DFT results

fluorite calcium fluoride, Pt_i, with the pure elements as reservoirs by hybrid DFT (HSE06) (remark: a lower state may be missing; the guest may have taken a host atom's site; a hybrid suits this metal reservoir poorly; not checked against measurements) -> energy of formation for net charge +4 with the electron chemical potential at the VBM -6.47 eV, energy of formation for net charge +3 with the electron chemical potential at the VBM -4.35 eV
rhombohedral bismuth telluride, H_Te, on the 6c site with 3 Bi + 2 Te neighbours at a mean 3.36 Å by hybrid DFT (HSE06) (remark: a charge may not be stable; spin-orbit coupling matters here, and is left out; this method missed its lab check) -> E(+/3−) - E_VBM 0.62 eV, E_CBM - E(+/3−) 0.24 eV